Computed values

formula, space group, system, theory, result
InGaS3, Cmc21, -, BEEF-vdW, median ħω of optical transitions 5.378 eV
BaIrPdIn2, Cmme, "Pb on the In site (5-fold site), 1 of 12 replaced", DFT-PBEsol, DOS within ~0.4 eV of EF 0.564 states/eV per atom
AgInSn2, P4/mmm, "Pb on the Ag site, 1 of 9 replaced", DFT-HSE06, DOS within ~0.4 eV of EF 0.373 states/eV per atom
Cd2In2O5, R3m, "neutral vacancy on the In sublattice (5-fold site), 36 atoms per supercell, pure elements as reference", r2SCAN+D4, E_form 8.7 eV
Sc2BiS, R-3m, "(11-20) surface, 3.8 Å film", MACE-MPA-0 (machine-learned potential), surface formation energy 0.7 J/m^2
LaPdZn, P31m, "Y on the La site, 1 of 9 replaced", DFT-HSE06, substitutional energy -0.1 eV
Mo2Ir3Co3, Pm, "neutral Ir-on-Co antisite defect (site 1 of 3), 32-atom simulation cell", DFT-PBEsol, DOS within ~0.4 eV of EF 0.816 states/eV per atom; spin polarization ratio near the Fermi energy 2.77 %; net spin magnetization integrated over the cell 3.418 Bohr magnetons; maximum site-projected spin moment 0.667 Bohr magnetons
MgP2, Pna21, -, DFT-r2SCAN, mean atomic volume 23 Å³/atom